Fr₂IrF₆ (space group I4/mmm, #139) by DFT (r2SCAN) => density-of-states mass of conduction electrons 5.9 m0, effective DOS N_c (T = 300 K) 3.6e+20 per cm³, spacing of the two lowest conduction bands in the spin channel of the CBM 2.86 eV, energy separation to the opposite-spin conduction band minimum 2.64 eV, hole effective mass 46 m0, effective hole mass for density of states calculations 24 m0
ordered Ba₁.₅Sr₀.₅Si (space group Pmc2₁, #26) by DFT (r2SCAN) => shortest Ba–Si distance 3.27 Å, shortest Sr–Si distance 3.27 Å